crystal & space group & theory & result \\
\hline
hexagonal Al$_{3}$CuHf$_{5}$ & P6$_{3}$/mcm & r2SCAN & largest atomic moment 0.10 μB; magnetisation 0.03 T; size of the spin polarisation at Fermi level 4 % \\
1L-MoS$_{2}$/1L-HfSSe & - & r2SCAN+rVV10 & binding energy 15.8 meV/Å²; spacing 3.41 Å; interface dipole -0.00493 eV \\